formula & space group & case & method & result & experiment \\
\hline
Sc$_6$Sb$_4$SeS & C2, No. 5 & - & PET-MAD-S 1.6 (machine-learned potential) & frequency of the lowest Γ-point optical mode (negative values denote imaginary frequencies) 70.10 cm-1 & - \\
Cr$_2$Ti$_2$C$_3$N & R$\bar{3}$m, No. 166 & - & DFT-PBEsol & frequency of the lowest Γ-point optical mode (negative values denote imaginary frequencies) 120.8 cm-1 & - \\
Zn$_3$Hg$_3$SeTe$_5$ & P3m1, No. 156 & - & Stillinger-Weber (force field) & frequency of the lowest Γ-point optical mode (negative values denote imaginary frequencies) 22.16 cm-1 & - \\
Bi$_4$Zr$_4$Cd$_3$Mg & Amm2, No. 38 & - & PET-OMat-S (machine-learned potential) & frequency of the lowest Γ-point optical mode (negative values denote imaginary frequencies) 43.55 cm-1 & - \\
Zn$_7$S$_2$Se$_2$Te$_3$ & C2/m, No. 12 & - & PET-OMat-S (machine-learned potential) & frequency of the lowest Γ-point optical mode (negative values denote imaginary frequencies) -83.32 cm-1 & - \\
Zr$_8$Y & P6/mmm, No. 191 & - & MACE-MPA-0 (machine-learned potential) & frequency of the lowest Γ-point optical mode (negative values denote imaginary frequencies) 67.42 cm-1 & - \\
SnH3BCl5NSi & P21/m & - & MACE-MPA-0+D3(BJ) (machine-learned potential) & frequency of the lowest Γ-point optical mode (negative values denote imaginary frequencies) 26.49 cm-1 & - \\
BeCdSi2As4 & I-4 & - & DFT-r2SCAN & frequency of the lowest Γ-point optical mode (negative values denote imaginary frequencies) 78.63 cm-1 & - \\
Zn$_2$Co$_3$Nb & P4/mmm, No. 123 & - & PET-OMat-S (machine-learned potential) & frequency of the lowest Γ-point optical mode (negative values denote imaginary frequencies) 111.0 cm-1 & - \\
SnCuPd$_2$ & P4/mmm, No. 123 & - & SevenNet-l3i5 (machine-learned potential) & frequency of the lowest Γ-point optical mode (negative values denote imaginary frequencies) 72.43 cm-1 & - \\
TcAg$_2$F$_6$ & P$\bar{3}$m1, No. 164 & - & PET-MAD-S 1.6 (machine-learned potential) & frequency of the lowest Γ-point optical mode (negative values denote imaginary frequencies) -92.69 cm-1 & - \\
Li3N & P6/mmm & +2.4% biaxial strain in the (0001) plane, other dimensions held & DFT-PBEsol & frequency of the lowest Γ-point optical mode (negative values denote imaginary frequencies) -67.85 cm-1 & - \\
B4P3As & R3m & - & DFT-PBEsol & frequency of the lowest Γ-point optical mode (negative values denote imaginary frequencies) 136.6 cm-1; ⟨ε$_∞$⟩ 9.451; isotropically averaged refractive index n(λ → ∞) 3.074; n$_e$ − n$_o$ 0.012 & - \\
AgCo & P4/nmm, No. 129 & - & EAM (force field) & frequency of the lowest Γ-point optical mode (negative values denote imaginary frequencies) 94.31 cm-1 & - \\
Sn$_2$CuNiPd$_4$ & Pmmm, No. 47 & +4.5% [010]/[001] shear strain & MACE-MPA-0 (machine-learned potential) & frequency of the lowest Γ-point optical mode (negative values denote imaginary frequencies) 75.61 cm-1 & - \\
Zr6CuP2 & P-62m & - & DFT-PBEsol & frequency of the lowest Γ-point optical mode (negative values denote imaginary frequencies) 117.0 cm-1 & - \\
TaBiCa$_2$O$_6$ & C2/m, No. 12 & - & MACE-MPA-0+D3(BJ) (machine-learned potential) & frequency of the lowest Γ-point optical mode (negative values denote imaginary frequencies) -56.61 cm-1 & - \\
ZnMg$_2$GeO$_4$ & C2/m, No. 12 & - & MACE-MPA-0 (machine-learned potential) & frequency of the lowest Γ-point optical mode (negative values denote imaginary frequencies) -103.7 cm-1 & - \\
CH$_3$Br & Cmc2$_1$, No. 36 & - & r2SCAN+D3(BJ) & frequency of the lowest Γ-point optical mode (negative values denote imaginary frequencies) 48.95 cm-1 & - \\
C$_{12}$H$_{10}$Br$_2$ZnN$_2$O$_4$ & P$\bar{1}$, No. 2 & - & MACE-MPA-0+D3(BJ) (machine-learned potential) & frequency of the lowest Γ-point optical mode (negative values denote imaginary frequencies) 21.22 cm-1 & - \\
In$_2$AgMnTe$_4$ & I$\bar{4}$2m, No. 121 & - & PET-OMat-S (machine-learned potential) & frequency of the lowest Γ-point optical mode (negative values denote imaginary frequencies) 33.67 cm-1 & - \\
InGeP & Cm, No. 8 & - & DFT-r2SCAN & frequency of the lowest Γ-point optical mode (negative values denote imaginary frequencies) 40.41 cm-1 & - \\
Ge2N2O & Cmc21 & +2% uniaxial strain along [010] & DFT-PBEsol & frequency of the lowest Γ-point optical mode (negative values denote imaginary frequencies) 138.7 cm-1; ⟨ε$_∞$⟩ 4.102; isotropically averaged refractive index n(λ → ∞) 2.025 & Ge2N2O (phase not stated): refractive index 1.8 (film, GeO2 layer nitrided by long ammonia anneal) \\
MgTa3Fe8 & R3m & - & MACE-MPA-0 (machine-learned potential) & frequency of the lowest Γ-point optical mode (negative values denote imaginary frequencies) 75.58 cm-1 & - \\